Calculated properties

Task: estimate the LDA on r2SCAN geometries result for 1/6[11-2](111) slip in cubic BeSe (space group F-43m, no. 216) (twinning-type slip in the glide set, adjacent to an intrinsic stacking fault) (remark: not checked against measurements).
Answer: unstable stacking energy measured from the perfect lattice, with relaxation only perpendicular to the slip plane 1127 mJ/m² and generalized stacking fault energy (GSFE) at the end of the slip path, referenced to the perfect crystal, relaxed only normal to the fault plane 22.1 mJ/m²

Task: estimate the TASK on r2SCAN+rVV10 geometries result for Ta-substituted 2H-WSe2 (P63/mmc, 12.5% of the W sublattice, 2.0×10²¹ dopants/cm³) (bulk layered compound, periodic impurities in the neutral charge state, lattice vectors from r2SCAN+rVV10 before doping, SOC off) (remark: not checked against measurements).
Answer: band velocity at the Fermi surface normalized to the undoped band's (corrected for the dopant array's band folding) 1, spectral weight of the band crossing E_F after unfolding 84 %, Ta band character at E_F 13 % and site-projected band weight at the Fermi surface (replaced atom, before doping) 9.5 %

Q: What does optB88-vdW//rev-vdW-DF2 give for an adlayer of ScCp on Sc/Si-terminated ScSi(010) (axes c < a < b) (slab cell with a surface area of 1.6 nm²) (remark: not checked against measurements; the program warned about an electronic state)?
A: The average formation energy per adsorbate at a coverage of 5.0 nm⁻², relative to bulk Sc and gas-phase CH4 and H2 is 4.06 eV.

Task: estimate the LDA result for gallium-doped wurtzite Al0.67Sc0.33N (16.7% of cation sites) ((0001) thin film, in-plane biaxial strain -2%, one Al24Sc16Ga8N48 quasirandom supercell, homogeneous ferroelectric switching along the path through the planar h-BN-like configuration) (remark: not checked against measurements).
Answer: ΔE_sw (switching barrier) 373.5 meV per formula unit and end-point energy difference of the switching path (final minus initial) at fixed dopant arrangement 1.4 meV per formula unit

Task: estimate the r2SCAN ΔSCF on r2SCAN+rVV10 geometries result for an O atom (in a molecule with no bond to the surface; bonded to H and O; accepting an H bond from O, donating an H bond to O; one of 2 alike) of intact adsorbed H2O2 on OH-terminated amorphous Al2O3 (7.2 OH nm⁻²) (at a coverage of 0.90/nm²) (remark: not checked against measurements; one small patch, and a learned potential made the glass; the surface is metastable, as it has a lower form).
Answer: initial-state part of the O 1s shift (relative to O bonded to H and O in gaseous H2O2) -0.26 eV

Q: What does B2GP-PLYP-D3(BJ)//ωB97X-D3(BJ) give for the gas-phase dissociative electron attachment e⁻ + SnH(NMe2) → Sn(NMe2) + H⁻ (remark: not checked against measurements)?
A: The E_th (thermochemical, 0 K) is 2.12 eV.

Task: estimate the ωB97M-V/SMD//B3LYP-D4 result for Si–O bond cleavage in the silicon cluster model Si(SiH3)3-OH by HF in aqueous solution (3 extra explicit H2O, [etchant] = 1 M, associative pathway) (remark: this method missed its lab check).
Answer: Gibbs free energy of the reactant complex relative to the separated reactants at 25 °C 20.2 kJ mol⁻¹, ΔG‡(TS1) relative to separated reactants (Si–F formation + 2 H transfers, 25 °C) 69.1 kJ mol⁻¹, ΔG(separated reactants → intermediate adduct) at 25 °C 65.1 kJ mol⁻¹ and relative free energy of the product complex (PC) at 25 °C, with the sum of the isolated reactants set to zero 5.9 kJ mol⁻¹

Task: estimate the PBEsol on HSE06 geometries result for F on O's site next to Mg on In's site in bixbyite In2O3 (space group Ia-3) (charge +1, spin 1/2, on the In site with 6 O at a mean 2.18 Å, about C1 symmetry, nucleus: O with 2 In at 2.19 to 2.29 Å and 1 Mg at 2.22 Å, with the most spin).
Answer: ¹⁷O isotropic hyperfine coupling constant -21.4 MHz, axial component of the ¹⁷O hyperfine tensor, (A∥ − A_iso)/2 -76.5 MHz, electric quadrupole interaction constant eQV_zz/h of O-17 -8.09 MHz and net spin within the atom's Voronoi cell 0.525 electrons

Q: What does RPBE-D3(0) on r2SCAN+rVV10 geometries give for one H2 molecule on free-standing monolayer h-BN with a divacancy (remark: r2SCAN+rVV10 missed its lab check on the few such cases measured; the molecule can also react with the sheet)?
A: The E_ad at the equilibrium physisorption distance (negative means bound) is -0.064 eV.

Q: What does r2SCAN + T-matrix and Boltzmann transport give for lead at a substitutional site in diamond-cubic Ge (space group Fd-3m, no. 227) (N_defect = 1E+20 cm-3, zero defect charge) (remark: this method missed its lab check)?
A: The mean phonon relaxation rate due to defect scattering at 0.5 THz is 0.050 ns⁻¹, the mean phonon relaxation rate due to defect scattering at 1 THz is 1.7 ns⁻¹, the mean phonon relaxation rate due to defect scattering at 1.5 THz is 140 ns⁻¹, the mean phonon relaxation rate due to defect scattering at 2 THz is 52 ns⁻¹, the mean phonon relaxation rate due to defect scattering at 3 THz is 42 ns⁻¹ and the mean phonon relaxation rate due to defect scattering at 4 THz is 10 ns⁻¹.

Task: estimate the transition-state theory on RPBE//r2SCAN+rVV10 result for the etch step *RhBr + *Br → RhBr2(g) (the Rh is an adatom, and takes Br from the terrace) on Rh(111) with 4.0×10¹⁴ cm⁻² Br adsorbed on the terrace (0.99 nm² slab cell) (remark: not checked against measurements; a higher saddle may lie on the way; another form of the site takes a further ligand with no barrier; its electronic state is in doubt; r2SCAN+rVV10's magnetism here may be an artefact; the products lie above the transition state).
Answer: log10 k for crossing the barrier at 25 °C (k in s⁻¹) 10.8, log10 k for crossing the barrier at 250 °C (k in s⁻¹) 11.4 and log10 k for crossing the barrier at 600 °C (k in s⁻¹) 11.8

Task: estimate the PBEsol on rescaled r2SCAN geometries (VASP) result for Os substituting for Al at an intrinsic stacking fault (ISF) on (111) in cubic Al (space group Fm-3m, no. 225) (bulk site taken as the zero of energy) (remark: not checked against measurements; the reference site may not be converged).
Answer: E_site at d = 1.2 Å from the fault center (hexagonal layer) 0.109 eV, segregation energy in a cubic-stacked layer 3.5 Å from the fault centre 0.157 eV and segregation energy in a cubic-stacked layer 5.8 Å from the fault centre -0.095 eV